First-principles data

compound & space group & case & method & remark & result \\
\hline
Mg2SnSiO6 & R3 & Ga substituting for Si, 1 in 4 & DFT (LDA) & - & net μ$_{spin}$ per cell 0.933 Bohr magnetons; maximum site-projected spin moment 0.078 Bohr magnetons \\
orthorhombic perovskite KNbO$_{3}$ & - & neutral V$_{K}$, 30-site supercell & DFT (r2SCAN) & doubtful & net μ$_{spin}$ per cell 0.337 Bohr magnetons; maximum site-projected spin moment 0.034 Bohr magnetons \\
YScAl$_{4}$N$_{6}$ & No. 8 & S$_{N}$ (next to 3 Al and 1 Sc), 1 in every 18 substituted & DFT (r2SCAN) & doubtful & net μ$_{spin}$ per cell 0.335 Bohr magnetons; maximum site-projected spin moment 0.082 Bohr magnetons \\
MgCd$_{2}$Hg$_{3}$S$_{6}$ & No. 8 & neutral V$_{Hg}$ (site 1 of 2), 36-site supercell & PBEsol+D3 & doubtful & net μ$_{spin}$ per cell 0.485 Bohr magnetons; maximum site-projected spin moment 0.089 Bohr magnetons \\
SiO$_{2}$ & No. 1 & neutral F$_{i}$, 24-site supercell & DFT (PBE) & - & net μ$_{spin}$ per cell 1 Bohr magnetons; maximum site-projected spin moment 0.660 Bohr magnetons \\
ordered Li$_{0.8}$Na$_{0.2}$F & No. 139 & Zn$_{Li}$ (site 1 of 2), 1 in every 20 substituted & PBE+D3(BJ) & - & net μ$_{spin}$ per cell 1 Bohr magnetons; maximum site-projected spin moment 0.399 Bohr magnetons \\
ordered Rb$_{0.5}$K$_{0.5}$Cl & No. 123 & Sr$_{Rb}$, dopant: Sr, 25% & DFT (PBE) & doubtful & net μ$_{spin}$ per cell 0.125 Bohr magnetons; maximum site-projected spin moment 0.014 Bohr magnetons \\
CoFe & No. 166 & neutral V$_{Fe}$, 32-site supercell & DFT (PBE) & doubtful & net μ$_{spin}$ per cell 65.29 Bohr magnetons \\
graphite (C) & No. 194 & neutral C$_{i}$, 48-site supercell & DFT (LDA) & doubtful & net μ$_{spin}$ per cell 0.021 Bohr magnetons \\
TiO$_{2}$ & No. 74 & N$_{O}$ (site 1 of 2), 12.5% N doping, +3% biaxial strain in the (100) plane & DFT (LDA) & - & net μ$_{spin}$ per cell 1 Bohr magnetons; maximum site-projected spin moment 0.751 Bohr magnetons \\
ordered GaP$_{0.25}$As$_{0.75}$ & No. 160 & Sn$_{As}$ (site 1 of 3), 1 in every 12 substituted & DFT (PBEsol) & doubtful: the moment doesn't fit the electron count, so bands are partly filled on this k-mesh & net μ$_{spin}$ per cell 0.559 Bohr magnetons; maximum site-projected spin moment 0.114 Bohr magnetons \\
zinc-blende ScN & F-43m & O substituting for N, 1 in 16 & DFT (PBE) & - & net μ$_{spin}$ per cell 0.999 Bohr magnetons; maximum site-projected spin moment 0.045 Bohr magnetons \\
Na3VO4 & I-42m & Sn substituting for V, under +2.4% of biaxial strain in the (001) plane, 1 in 4 & DFT (r2SCAN) & - & net μ$_{spin}$ per cell 1 Bohr magnetons; maximum site-projected spin moment 0.192 Bohr magnetons \\
PbSnS$_{2}$ & No. 38 & neutral S$_{Pb}$, 24-site supercell & DFT (PBEsol) & doubtful: the moment doesn't fit the electron count, so bands are partly filled on this k-mesh & net μ$_{spin}$ per cell 1.036 Bohr magnetons; maximum site-projected spin moment 0.309 Bohr magnetons \\
hexagonal CdSe & - & neutral V$_{Cd}$, 36-site supercell & DFT (PBEsol) & doubtful & net μ$_{spin}$ per cell 0.488 Bohr magnetons; maximum site-projected spin moment 0.055 Bohr magnetons \\
ordered AlSb$_{0.25}$As$_{0.75}$ & No. 111 & neutral Al$_{As}$ (site 2 of 2), biaxial ε$_{∥}$ = +1.5% on (001), 64 atoms/cell & DFT (PBE) & doubtful & net μ$_{spin}$ per cell 1.938 Bohr magnetons \\
In$_{3}$Ga$_{2}$AlAs$_{6}$ & No. 156 & neutral Ga$_{i}$, 36-site supercell & DFT (r2SCAN) & doubtful & net μ$_{spin}$ per cell 0.375 Bohr magnetons; maximum site-projected spin moment 0.026 Bohr magnetons \\
SrCaO2 & R-3m & As substituting for O, 1 in 14 & PBE+D3(BJ) & - & net μ$_{spin}$ per cell 1 Bohr magnetons; maximum site-projected spin moment 0.266 Bohr magnetons \\
ZrTiO4 & Pmc21 & N substituting for O (next to 2 Zr), 1 in 16 & DFT (PBE) & doubtful & net μ$_{spin}$ per cell 1 Bohr magnetons; maximum site-projected spin moment 0.607 Bohr magnetons \\
ordered CdS$_{0.6}$Se$_{0.4}$ & No. 8 & As$_{Se}$ (site 1 of 2), 1 in every 6 substituted & DFT (r2SCAN) & doubtful: the moment doesn't fit the electron count, so bands are partly filled on this k-mesh & net μ$_{spin}$ per cell 0.556 Bohr magnetons; maximum site-projected spin moment 0.137 Bohr magnetons \\
Hf3ZrO8 & I-42m & neutral Li interstitial, 24-atom cell & optB88-vdW & - & net μ$_{spin}$ per cell 0.999 Bohr magnetons; maximum site-projected spin moment 0.192 Bohr magnetons \\
MgCdZnO$_{3}$ & No. 156 & N$_{O}$ (site 5 of 6), 1 in every 18 substituted & DFT (PBEsol) & - & net μ$_{spin}$ per cell 0.957 Bohr magnetons; maximum site-projected spin moment 0.463 Bohr magnetons \\
MnO & No. 166 & neutral V$_{Mn}$, 28-site supercell & DFT (LDA) & - & net μ$_{spin}$ per cell 3 Bohr magnetons; maximum site-projected spin moment 4.618 Bohr magnetons \\
Li$_{2}$S & No. 71 & Bi$_{S}$, biaxial ε$_{∥}$ = +3.6% on (110), doping level 1/8 & DFT (PBE) & - & net μ$_{spin}$ per cell 0.906 Bohr magnetons; maximum site-projected spin moment 0.220 Bohr magnetons \\
γ-Mg$_{2}$GeO$_{4}$ & - & neutral V$_{Ge}$, 28-site supercell & MS2 & - & net μ$_{spin}$ per cell 4 Bohr magnetons \\
WMoSe3Te & P3m1 & I substituting for Se (site 6 of 6), 16.7% I & rev-vdW-DF2 & doubtful & net μ$_{spin}$ per cell 0.102 Bohr magnetons; maximum site-projected spin moment 0.061 Bohr magnetons \\
ordered Sn$_{1.5}$Si$_{1.5}$N$_{4}$ & No. 174 & O$_{N}$ (next to 3 Si), 1 in every 16 substituted & PBEsol0 & doubtful & net μ$_{spin}$ per cell 0.000 Bohr magnetons; maximum site-projected spin moment 0.000 Bohr magnetons \\
Mg$_{6}$ZnO$_{7}$ & No. 12 & Sb$_{Mg}$ (site 3 of 3), 1 in every 18 substituted & mBJ & - & net μ$_{spin}$ per cell 1 Bohr magnetons; maximum site-projected spin moment 0.257 Bohr magnetons \\
Ba2ZrTiO6 & Fm-3m & neutral Ba vacancy, 30-atom cell & LDA+U & doubtful: the moment doesn't fit the electron count, so bands are partly filled on this k-mesh & net μ$_{spin}$ per cell 0.833 Bohr magnetons; maximum site-projected spin moment 0.095 Bohr magnetons \\
ScSi$_{2}$NbTe$_{8}$ & No. 8 & neutral V$_{Si}$ (next to 1 Nb and 3 Te), 36-site supercell & DFT (PBE) & doubtful & net μ$_{spin}$ per cell 0.112 Bohr magnetons; maximum site-projected spin moment 0.066 Bohr magnetons \\
ordered Si$_{0.5}$Ge$_{2.5}$N$_{4}$ & No. 6 & neutral V$_{Ge}$ (site 4 of 5), 42-site supercell & DFT (PBE) & - & net μ$_{spin}$ per cell 4 Bohr magnetons; maximum site-projected spin moment 0.636 Bohr magnetons \\
MgZnSiO4 & Imma & Cu substituting for Zn, 1 in 4 & r²SCAN+rVV10 & - & net μ$_{spin}$ per cell 1 Bohr magnetons; maximum site-projected spin moment 0.681 Bohr magnetons \\